{"compound": "Al4CdPd5", "space_group": "#123", "method": "r²SCAN", "ε2^inter(0.5 eV)": 45, "ε2^inter(0.75 eV)": 29, "ε2^inter(1 eV)": 11, "ε2^inter(1.25 eV)": 5.5, "ε2^inter(1.5 eV)": 3.4, "ε2^inter(2 eV)": 2.9}
{"compound": "Al3AgSr", "space_group": "#63", "method": "r²SCAN", "ε2^inter(0.5 eV)": 68, "ε2^inter(0.75 eV)": 45, "ε2^inter(1 eV)": 31, "ε2^inter(1.25 eV)": 27, "ε2^inter(1.5 eV)": 17, "ε2^inter(2 eV)": 18}
{"compound": "Cu2AsSe4", "space_group": "P-42m", "method": "r²SCAN", "ε2^inter(0.5 eV)": 19, "ε2^inter(0.75 eV)": 12, "ε2^inter(1 eV)": 9.9, "ε2^inter(1.25 eV)": 5.7, "ε2^inter(1.5 eV)": 6.4, "ε2^inter(2 eV)": 5.9}
{"compound": "SnY4GeTe2", "space_group": "#119", "method": "r2SCAN+rVV10", "ε2^inter(3 eV)": 10, "ε2^inter(5 eV)": 8.3}
{"compound": "Pd5Cu6Au", "space_group": "Cmmm", "method": "r²SCAN", "ε2^inter(0.5 eV)": 17, "ε2^inter(0.75 eV)": 24, "ε2^inter(1 eV)": 29, "ε2^inter(1.25 eV)": 32, "ε2^inter(1.5 eV)": 29, "ε2^inter(2 eV)": 17}
{"compound": "Ga9Co2La", "space_group": "#191", "method": "r²SCAN", "ε2^inter(3 eV)": 24, "ε2^inter(5 eV)": 12}
{"compound": "CuMg3Y", "space_group": "#107", "method": "r²SCAN", "ε2^inter(3 eV)": 10, "ε2^inter(5 eV)": 2.8}
{"compound": "Zn3Au2Ni2", "space_group": "#12", "method": "r²SCAN", "ε2^inter(3 eV)": 13, "ε2^inter(5 eV)": 6.9}
{"compound": "beryllium", "space_group": "#194", "method": "r²SCAN", "ε2^inter(3 eV)": 17, "ε2^inter(5 eV)": 18}
{"compound": "AlPt3Mg3", "space_group": "#65", "method": "r²SCAN", "ε2^inter(3 eV)": 7.9, "ε2^inter(5 eV)": 5.5}
{"compound": "Zn9Pd2La", "space_group": "#141", "method": "r²SCAN", "ε2^inter(3 eV)": 11, "ε2^inter(5 eV)": 5.9}
{"compound": "Nb2ScB4", "space_group": "#71", "method": "r²SCAN", "ε2^inter(3 eV)": 16, "ε2^inter(5 eV)": 10}